## Sc2O3 with an amorphous structure, reaction Sc-O + HF → Sc-F + H-O of one molecule with one Sc-O bond, at one 2.45 Å bond picked as typical, with the attacked Sc bonded to 7 O, and the leaving O to 5 Sc at angles of 89°, 89°, 92° and 155° to the bond
PBE0-D3(BJ) on r2SCAN+rVV10 geometries results
remark: a learned potential made the glass
calculated band gap Eg at Γ of the pristine host (no molecule present): 5.94 eV

## zinc-blende SiC, substitutional Au impurity at the C site, charge state +2, 1 unpaired electron, free-carrier scattering neglected, defect concentration 1 × 10²⁰ cm⁻³
r2SCAN + T-matrix and Boltzmann transport results
remark: this method missed its lab check on dopants that give free carriers; the defect's scattering is probably a little low; leaves out scattering by the defect's spin or reorientation; rough, as its electronic state depends on the k-points; its structure depends on the supercell's size
mode-averaged phonon-defect scattering rate at 2 THz with only the interatomic force constants (IFCs) perturbed: 0.47 ns⁻¹
mode-averaged phonon-defect scattering rate at 3 THz with only the interatomic force constants (IFCs) perturbed: 190 ns⁻¹
mode-averaged phonon-defect scattering rate at 4 THz with only the interatomic force constants (IFCs) perturbed: 9.9 ns⁻¹
mode-averaged phonon-defect scattering rate at 6 THz with only the interatomic force constants (IFCs) perturbed: 220 ns⁻¹
mode-averaged phonon-defect scattering rate at 8 THz with only the interatomic force constants (IFCs) perturbed: 160 ns⁻¹
mode-averaged phonon-defect scattering rate at 12 THz with only the interatomic force constants (IFCs) perturbed: 120 ns⁻¹

## non-crystalline In-Ga oxide of metal composition In:Ga = 1:5, In atom (neighbours O at 2.05, 2.11, 2.14, 2.14, 2.25 and 2.48 Å; nearest metal Ga at 3.11 Å), sample 6, generated by quenching, no defect introduced
r2SCAN results
remark: not checked against measurements; a learned potential made the glass
In 1s binding energy shift in the initial-state approximation, relative to the In mean in the pristine film: 0.04 eV

## clean Re(0001), ordered monolayer of the thiol C18H38S (R-SH → RS* + ½ H2, R = octadecyl), 2-molecule cell, 4.36 molecules/nm²
rev-vdW-DF2 results
remark: this kind of calculation missed its lab check; such tilts were far too large
avg. tail tilt vs. surface normal: 41 deg